Formula & Space group & Theory & Shear modulus G [GPa] & Young's modulus (Y) [GPa] \\
\hline
beta-B$_{4}$MnO$_{7}$ & - & r2SCAN+U & 125 & 315 \\
GaPo$_{2}$Sb & R$\bar{3}$m & r2SCAN+D4 & 30 & 72 \\
BiMn$_{3}$Zr$_{2}$ & P6$_{3}$/mmc & r²SCAN & 64 & 154 \\
C$_{3}$V$_{3}$W$_{2}$ & I4/mmm & PBEsol & 126.3 & 333 \\
Y2Rh3AuHg2 & Pm & r2SCAN+rVV10 & 44 & 119 \\
MnP-type GePd & - & r²SCAN & 53 & 141 \\
GeOs$_{2}$V & Fm$\bar{3}$m & r²SCAN & 123 & 323 \\
Mg5Ni2RuO8 & I4/mmm & r²SCAN & 116 & 288 \\